DFT results

Mg6IrPt5 (space group P2/m) by r²SCAN → permittivity at 633 nm (ε1) -12, permittivity at 633 nm (ε2) 17